{"formula": "titanium bismuth arsenide (Ti₂BiAs)", "sg": "No. 194", "xc": "DFT-r2SCAN", "reflectance (450 nm) [%]": 53, "reflectance (550 nm) [%]": 49, "reflectance (633 nm) [%]": 45, "reflectance (650 nm) [%]": 45}
{"formula": "Sr-Ag-Zn compound Sr₂AgZn", "sg": "No. 11", "xc": "DFT-r2SCAN", "reflectance (450 nm) [%]": 58, "reflectance (550 nm) [%]": 68, "reflectance (633 nm) [%]": 69, "reflectance (650 nm) [%]": 69}
{"formula": "tantalum telluride (TaTe₂)", "sg": "No. 166", "xc": "r²SCAN+rVV10", "reflectance (450 nm) [%]": 27, "reflectance (550 nm) [%]": 29, "reflectance (633 nm) [%]": 38, "reflectance (650 nm) [%]": 40}
{"formula": "Mg-Cu-Au compound Mg₂Cu₃Au₄", "sg": "No. 12", "xc": "DFT-r2SCAN", "reflectance (450 nm) [%]": 55, "reflectance (550 nm) [%]": 67, "reflectance (633 nm) [%]": 83, "reflectance (650 nm) [%]": 85}